Calculated properties

With optB88-vdW, we obtain for cadmium incorporated on the gallium sublattice (Cd_Ga) in NiGaF6 (No. 148) (substituted fraction x = 1/4) (remark: doubtful: it includes the strain energy of another functional's geometry) a substitution energy of 2.98 eV.

With hybrid DFT (HSE06), we obtain for gallium incorporated on the germanium sublattice (Ga_Ge) (3-fold site) in LaPtGe2 (No. 11) (substituted fraction x = 1/16) (remark: doubtful: it includes the strain energy of another functional's geometry) a substitution energy of 0.05 eV.

With DFT (LDA), we obtain for cadmium incorporated on the aluminum sublattice (Cd_Al) (site 2 of 2) in Ga2AlAs3 (No. 146) (substituted fraction x = 1/4) (remark: doubtful: it includes the strain energy of another functional's geometry) a substitution energy of 1.46 eV.

Calculations on germanium incorporated on the vanadium sublattice (Ge_V) in AlVO4 (No. 12) (substituted fraction x = 1/6) with DFT (PBEsol) yield a substitution energy of 4.74 eV.